Computed values

YAu (Cmcm), (110) surface, Y termination above Au; r2SCAN; directionally averaged tensile surface stress 0.7 N/m
MgNi2O4 (I41/a), neutral O monovacancy (V(O)), in the oxygen-rich limit; r2SCAN+U; defect formation energy 2.46 eV
MoSeS (molybdenum sulfide selenide) (P-3m1), Tm replacing Mo (Tm(Mo)), in the growth limit that most favours this defect; r2SCAN+rVV10 with HSE06 band edges (remark: further charges may be stable); defect formation energy ΔH_D,q (q = +1, E_F = E_V) 4.04 eV; defect formation energy ΔH_D,q (q = 0, E_F = E_V) 3.54 eV; defect formation energy ΔH_D,q (q = -1, E_F = E_V) 3.79 eV
In6TeO12 (R-3); r2SCAN; distance to the convex hull 4 meV atom⁻¹; E_coh per atom 4.39 eV per atom; mass density 7.16 g cm⁻³; formation energy E_f calculated with spin–orbit coupling (SOC) -1.713 eV per atom